First-principles data

model 2 of an amorphous SiO2 film on amorphous InGaZnO4, Zn atom (bonded to 4 O at 1.95 to 2.17 Å; 4.5 Å from the defect's centre; 0.9 Å into the amorphous InGaZnO4 from the interface) at an O vacancy with 2 N in place of 2 O beside it (charge +5; spin moment 1 μB; 4.0 Å into the amorphous InGaZnO4 from the interface) in a stack
functional: HSE06 hybrid DFT
remark: one small model of the interface; includes a wider rearrangement of the stack; an unsure alignment; atoms move off their sites; the defect has rebonded away from its first site
q_Zn (IAO, ground state): 1.55 e